Calculated properties

| crystal | symmetry | system | observed | method | remark | result |
|---|---|---|---|---|---|---|
| TiNb3Mo2C3 | P3m1 | - | - | r2SCAN | - | formation energy from the elements -0.51 eV per atom |
| Ga2SeS | P3m1 | Br substituting for Se (site 2 of 2), 1 in 8 | - | PBEsol+D3(BJ) | doubtful: it includes the strain energy of another functional's geometry | substitutional energy 0.64 eV |
| Bi₂Te₃ | R3̄m | nanosheet, 1 layer thick | - | PET-MAD-S 1.6+D3(BJ) (machine-learned potential) | - | cleavage energy 0.33 J m-2 |
| Sb₂O₅ | Cmcm | - | Sb2O5 (phase not stated): band gap = 3.0 eV (anodic passive film on the metal) | HSE06@PBE | - | calculated largest spacing between adjacent energy levels near the Fermi level 1.825 eV; calculated energy of the lowest unoccupied state relative to the highest occupied state 1.825 eV |
| Ag | - | neutral Ag vacancy, 27 atoms per supercell | - | r²SCAN+D4 | doubtful: the k-mesh, or the interpolation on it, may be too coarse | DOS within ~0.4 eV of EF 0.316 states/eV per atom |
| trigonal SbI₃ | - | - | band gap = 2.3 eV | LDA | - | calculated band gap 1.98 eV |
| Au(111) surface | - | 11.8 Å thick | - | WC | - | DOS within ~0.2 eV of EF 0.303 states/eV per atom |
| omeiite (OsAs2) | Pnnm | under +0.5% of biaxial strain in the (010) plane | unstrained OsAs2 (Pnnm): optical gap = 0.9 eV (300 K, direct) | r2SCAN | - | calculated largest spacing between adjacent energy levels near the Fermi level 0.808 eV; calculated energy of the lowest unoccupied state relative to the highest occupied state 0.808 eV |
| NaTh₃(111) surface | Pm3̄m | 11.4 Å thick | - | r2SCAN | - | average nearest-neighbor distance ⟨dNN⟩ 3.414 Å; separation of the film's two opposite outermost atomic planes 10.04 Å; minimum interatomic distance 3.361 Å |
| Na₃HF₂ | C2/m | - | - | PBE | doubtful | reciprocal of the direction-averaged inverse hole effective mass 3.106 mₑ |
| W₂C | P3̄1m | B atom occupying a C lattice site (site 1 of 2), on 1 of 9 sublattice sites | - | PET-MAD-S 1.6 (machine-learned potential) | - | substitutional energy -0.05 eV |
| beta-Si3N4 | P63/m | (0001) surface, 5.8 Å film | - | optB88-vdW | - | ionization potential (IP) 6.43 eV |